DFT results

triclinic C3Cl6 (P-1) | SOGGA | electron effective mass 2.19 m_e
triclinic C20H16Br2 (P-1), (001) in-plane biaxial strain of -1.5% | r²SCAN+rVV10 | electron effective mass 1.42 m_e
Nb2MoO8 (Cmm2), at 2.5 GPa | r²SCAN (remark: doubtful) | electron effective mass 1.48 m_e
rhombohedral RbIBr2 (R-3m), constrained to the KIBr2 lattice | r²SCAN | electron effective mass 0.70 m_e
orthorhombic AuC6F5 (Cmcm) | LDA | electron effective mass 0.88 m_e
rhombohedral LaInS2 (lanthanum indium sulfide) (R-3m), under 0.5 GPa pressure | MS2 | electron effective mass 1.64 m_e
K2NiF4-type Ba2SnO4, +2% uniaxial deformation along [110] | SCAN | electron effective mass 0.40 m_e
tetragonal LaNbO4 (lanthanum niobium oxide) (I4_1/amd) | r²SCAN | electron effective mass 1.11 m_e